First-principles data

the gas-phase dissociative ionization e⁻ + PH2(NiPr2) → PH2⁺ + NiPr2 + 2 e⁻ by PBE0-D3(BJ)//ωB97X-D3(BJ) (remark: not checked against measurements) => 0 K thermochemical threshold energy 12.61 eV
4H-SiC with SiO2 films on its polar faces, O atom (bonded to 2 Si at 1.60 to 1.76 Å with an angle of 116°; 2.9 Å from the defect's centre; 0.4 Å into the amorphous SiO2 from the interface at the C face (000-1) of 4H-SiC) at a Si vacancy (charge -1; spin moment 1 μB; 1.4 Å into the 4H-SiC from the interface at the C face (000-1) of 4H-SiC) in a stack by HSE (remark: one small model of the interface; atoms move off their sites) => q_O (IAO, ground state) -0.95 e
Sc,P-codoped polar orthorhombic Hf0.5Zr0.5O2 (Pca2₁) with 3.12% Sc and 3.12% P on the cation sites, zero external stress, single Hf15Zr15ScPO64 SQS cell, concerted ferroelectric switching by O migration across the cation layers via Pbcm by r2SCAN+rVV10 (remark: this method missed its lab check; real films switch at far lower fields) => forward-switching intrinsic Ec, from the steepest gradient of the energy–polarization path 35.2 MV/cm, backward intrinsic coercive field (maximum-slope estimate from the switching path) 35.6 MV/cm
fcc gold, Be_Au by GGA-PBEsol (remark: this method missed its lab check) => change in defect formation energy at -1.5% volumetric strain under hydrostatic deformation -90 meV, change in defect formation energy at +1.5% volumetric strain under hydrostatic deformation 76 meV, E_f(ε) − E_f(0) for biaxial strain ε = +2% in the (111) plane, most favorable orientation 12 meV, E_form(ε = -1%) − E_form(ε = 0), uniaxial σ ∥ [100], lowest-energy orientation -13 meV, E_form(ε = +1%) − E_form(ε = 0), uniaxial σ ∥ [100], lowest-energy orientation -11 meV
non-crystalline In–Ga–Zn oxide with [In]:[Ga]:[Zn] = 2:3:1, O atom (bonded to 2 Ga and 2 Zn; 3.91 Å from the defect) at an O vacancy holding one H (charge -1; as H on metal; the missing O was bonded to 2 In and 2 Ga; nearest metals Ga at 1.8 Å, In at 2.4 Å, Ga at 2.5 Å, In at 3.1 Å and In at 3.3 Å) by LAK on r2SCAN geometries (remark: such values missed their lab check; a learned potential made the glass; it may ionize in a larger cell; metals trap two of the electrons, and in HSE06 such forms are almost never as stable as charge +1) => electric quadrupole coupling constant C_Q of the O-17 nucleus 3.74 MHz
the gas-phase dissociative electron attachment e⁻ + S(OEt)2 → S(OEt) + OEt⁻ by PBE0-D3(BJ)//ωB97X-D3(BJ) (remark: not checked against measurements) => 0 K thermochemical threshold energy 1.07 eV
SiH2Cl2(ads) → SiHCl2(ads) + H(ads) on iPr-amd-precovered (1.3 nm⁻²) Co/Si-terminated CoSi(100), 1.56 nm² cell, iPr-amd: N,N'-diisopropylacetamidinate by RPBE//rev-vdW-DF2 => reverse barrier height, Eb,rev, from products at infinite separation on the surface 0.60 eV, apparent activation barrier, referenced to the gas-phase reactant 0.09 eV
zirconium(IV) oxide in Pca2_1, polar orthorhombic, shortest axis b and longest a, tensile loading along [010] with the other five stress components relaxed by r²SCAN => minimum acoustic wave modulus ρv_min² (12.5% strain in tension) 8.3 GPa
hexagonal lanthanum sesquioxide, N_O–Vac_La, charge +4, at a 4-fold site of O, C1 symmetry, local vibrational mode: the 3rd highest of 6, mostly of atoms other than the defect's N by r²SCAN (remark: its lab check passed, but had no case like this) => ω_harm 1076 cm^-1, harmonic vibrational frequency with the defect's ¹⁴N replaced by ¹⁵N 1075 cm^-1
the aqueous cleavage of the Ge-N bond of GeF3-NH2 (a cluster model of the oxidised surface of a nitride of Ge) by H2O2 (keeping its O-O bond), 3 further explicit waters, etchant at 1 mol/L, associative path by PBE0-D3(BJ)/SMD//B3LYP-D4 (remark: this method missed its lab check; no saddle was found, so a constrained structure stands in for it) => ΔG‡(TS1) vs. separated reactants (Ge–O formation, 25 °C) 30.3 kJ/mol
diamond cubic Si in Fd-3m, S on Si's site next to Sn on Si's site, in its lowest form at each charge by HSE => minimum principal component of the elastic dipole tensor, charge state +2, Fermi level at the valence band maximum (positive for expansion) 6.7 eV, intermediate principal component of the defect elastic dipole in charge state +2, Fermi energy at the valence-band maximum, positive for a defect that expands the host 7.0 eV, maximum eigenvalue of the elastic dipole tensor Pij for q = +2 and EF = E_VBM (positive = expansive) 7.0 eV
α-Al2O3 in R-3c, Ni on Al's site, charge -1, spin 1, about C3 symmetry by HSE => integrated spin density summed over all Al sites 0.00 electrons, integrated spin density summed over all Ni sites 1.72 electrons, integrated spin density summed over all O sites 0.28 electrons